formula & symmetry & system & functional & remark & energy of substitution [eV] \\
\hline
monoclinic La$_{3}$Pd$_{4}$Ge$_{4}$ & C2/m & bismuth at the germanium position (5-fold site), sublattice concentration 1/12 & r2SCAN meta-GGA & - & 0.60 \\
tetragonal Mg$_{2}$Cd$_{3}$HgTe$_{6}$ & P$\bar{4}$m2 & indium at the magnesium position, sublattice concentration 1/8 & PET-OMAD-S (machine-learned potential) & - & 1.22 \\
rhombohedral In$_{2}$Al$_{2}$BAs$_{5}$ & R3m & hafnium at the indium position (site 2 of 2), sublattice concentration 1/8 & DFT-LDA & doubtful: it includes the strain energy of another functional's geometry & 0.23 \\
triclinic V$_{2}$O$_{3}$F$_{3}$ & P1 & molybdenum at the vanadium position (site 1 of 4), sublattice concentration 1/12 & DFT (PBEsol) & doubtful: two programs disagree under PBEsol & 1.60 \\
hexagonal CaRh$_{3}$Ga$_{2}$ & P6/mmm & lead at the gallium position, sublattice concentration 1/12 & HSE06 hybrid DFT & - & 1.46 \\
hexagonal Sc$_{2}$Se & P6$_{3}$/mmc & zirconium at the scandium position, sublattice concentration 1/16 & r2SCAN meta-GGA & - & 0.18 \\
tetragonal MgAl$_{2}$Se$_{4}$ & P$\bar{4}$2m & indium at the aluminum position, sublattice concentration 1/8 & DFT (PBEsol) & - & 0.78 \\
tetragonal Cs$_{2}$ScCl$_{5}$ & P4/mmm & magnesium at the scandium position, sublattice concentration 1/4 & HSE06 hybrid DFT & doubtful: it includes the strain energy of another functional's geometry & 4.80 \\
stishovite (SiO$_{2}$) & - & selenium at the silicon position, sublattice concentration 1/8 & HSE06 hybrid DFT & doubtful: it includes the strain energy of another functional's geometry & 9.75 \\
D019 MoCo$_{3}$ & - & rhodium at the molybdenum position, sublattice concentration 1/6 & r2SCAN meta-GGA & doubtful: it includes the strain energy of another functional's geometry & 0.27 \\
rhombohedral Al$_{6}$Ge$_{5}$ & R$\bar{3}$c & antimony at the germanium position (6-fold site), sublattice concentration 1/30 & r2SCAN+SOC & doubtful: it includes the strain energy of another functional's geometry & 0.71 \\
HfS$_{2}$Cl$_{2}$ & - & tellurium at the chlorine position in a sheet, sublattice concentration 1/12 & HSE06 hybrid DFT & - & 2.75 \\
trigonal IrGe$_{4}$ & P3$_{1}$21 & bismuth at the germanium position (site 2 of 3), sublattice concentration 1/24 & r2SCAN meta-GGA & - & 0.69 \\
trigonal HgSbAs & P3m1 & gallium at the antimony position, sublattice concentration 1/9 & r2SCAN meta-GGA & - & -0.34 \\
orthorhombic MgCu$_{2}$O$_{3}$ & Pmmn & aluminum at the magnesium position, sublattice concentration 1/8 & DFT (PBEsol) & - & -0.98 \\
hexagonal Co$_{2}$Al$_{5}$ & P6$_{3}$/mmc & arsenic at the cobalt position (12-fold site), sublattice concentration 1/8 & DFT (PBEsol) & - & 3.03 \\